DFT results

- tetragonal Zr5RuFe4 (P4/mmm), (110) facet, 6.7 Å thick: DFT (r2SCAN) density of states N(E) averaged over approximately E_F ± 0.2 eV 0.886 states/eV per atom, spin polarisation of the electronic states near the Fermi level -42.10 %, maximum local spin moment 2.655 μB
- tetragonal La5In3 (I4/mcm), (101) facet, 11.0 Å thick: r2SCAN+SOC density of states N(E) averaged over approximately E_F ± 0.2 eV 1.036 states/eV per atom
- TiV2WN2 (Imm2): r2SCAN+SOC density of states N(E) averaged over approximately E_F ± 0.2 eV 0.721 states/eV per atom
- orthorhombic TiCuB (Cmcm), (001) facet, 7.5 Å thick: DFT (r2SCAN) density of states N(E) averaged over approximately E_F ± 0.2 eV 0.494 states/eV per atom